Simulation summary

Within r2SCAN meta-GGA, Ti₂NbC₃ (Pnma, orthorhombic) is found to have a formation energy per atom of -0.90 eV per atom.

Within r2SCAN meta-GGA, the (110) surface of TiGe (Pnma) is found to have a surface energy per unit area of 1.42 J/m^2.